DFT results

harmonic transition-state theory on r2SCAN+rVV10//rev-vdW-DF2 gives the reaction HCOOH* → HCO* + OH* on Ir(111) precovered with 2.9 CH2CHCH2 per nm² (1.03 nm² cell) (remark: the same calculation in rev-vdW-DF2 missed its lab check on clean surfaces' barriers) a log10 of the rate constant of the forward reaction in s⁻¹ at 200 °C of 9.3, a log10 of the rate constant of the forward reaction in s⁻¹ at 300 °C of 9.7, a log10 of the rate constant of the forward reaction in s⁻¹ at 400 °C of 10.0 and a log10 of the reverse reaction rate per site in s⁻¹ at unit coverages and 300 °C of 8.7.